compound  space group  case  expt.  functional  remark  result
Ti3CrCN3  Cm  (010) surface, 4.5 Å film  -  GGA-PBEsol  -  mean distance to the nearest neighbour 1.960 Å; distance between the film's outermost nuclei 3.200 Å; shortest distance between two atoms 1.797 Å
HfZrTi2Si4  Pm  -  -  PET-OMat-S (machine-learned potential)  -  energy of formation -0.8 eV per atom
AlSb  F-43m  (110) surface, 8.8 Å film  bulk AlSb (sphalerite, F-43m): band gap = 1.58 eV (300 K, indirect)  HSE06  -  calculated band gap 1.4 eV
sodium tin sulfide (NaSnS2)  R-3m  (11-20) surface, 7.7 Å film  -  GGA-PBE  doubtful: it includes the strain energy of another functional's geometry  surface energy 0.2 J/m²
titanium oxide (Ti3O5)  -  (001) surface slab, about 10 Å thick, with V for the outermost Ti  -  r²SCAN  -  density of states within about 0.2 eV of the Fermi level 0.396 states/eV per atom; spin polarisation near the Fermi level 99.79 %; largest spin moment on one atom 1.444 μB
3R-MoS2  R3m  sheet, 1 layer  MoS2 (P63/mmc): electron affinity = 4 eV  PBE+D3(BJ)  -  electron affinity 4.1 eV
HgZnSe2  P3m1  (11-20) surface, 4.1 Å film  -  HSE06  -  calculated smallest direct gap 2.885 eV
cadmium chloride (CdCl2)  R-3m  two-dimensional (2D) nanosheet, 2 layers  -  revPBE+D3(BJ)  -  cleavage energy 0.3 J/m²
Zn2SSe  R3m  (11-20) surface, 7.8 Å film  -  RPBE  -  ionization potential 5.8 eV
CrB-type SrSi  Cmcm  (001) surface, 16.2 Å film  -  PBE+rVV10L  doubtful: it includes the strain energy of another functional's geometry  surface energy 0.7 J/m²
PbSbO2Br  I4mm  (100) surface, 3.9 Å film  -  RPBE  -  ionization potential 5.5 eV
TaSiC2  P63mc  (11-20) surface, 4.8 Å film  -  GGA-PBEsol  -  work function 4.3 eV